Calculated properties

1. gas-phase reaction SiH3(NH2) → SiH2(NH2) + H: PBE0-D3(BJ) Si-H distance to the leaving ligand in the reactant 1.493 Å, total Wiberg-Mayer bond order to the leaving ligand 0.89, relaxed force constant of the bond that breaks 270 N/m, Bader charge on the leaving ligand in the reactant -0.69 e, electronic dissociation energy to unrelaxed fragments 377 kJ/mol
2. InGaZnO4 [P2/m], Ga on Zn's site next to Zn on Ga's site, Ga and Zn ordered in rows, charge +1, spin 1/2, about C1 symmetry, nucleus: In with 6 O at 2.15 to 2.21 Å, 4.68 Å from the atom with the most spin: PBEsol on HSE06 geometries (remark: the isotropic part lacks core polarization) isotropic ¹¹⁵In hyperfine coupling a -17.5 MHz, axial ¹¹⁵In hyperfine coupling b (A∥ = a + 2b) 0.67 MHz
3. EtSH adsorbed on bare β-Si3N4(0001), coverage 0.67 per nm², intact: CCSD(T)-corrected RPA+rSE//r²SCAN+rVV10 (remark: not checked against measurements; the surface is metastable, as it has a lower form; at best metastable, as a reacted form is lower in r2SCAN+rVV10) adsorption energy (negative if bound) -1.87 eV
4. isolated neutral Ga–Zr diatomic system, lowest electronic state found, relative to the separated-atom limit: scalar-relativistic Hartree-Fock (remark: not checked against measurements) interaction energy (0.7 Å apart) 592.7 eV, interaction energy (0.8 Å apart) 350.9 eV, interaction energy (0.9 Å apart) 220.2 eV, interaction energy (1 Å apart) 143.6 eV, interaction energy (1.1 Å apart) 95.61 eV, interaction energy (1.2 Å apart) 64.11 eV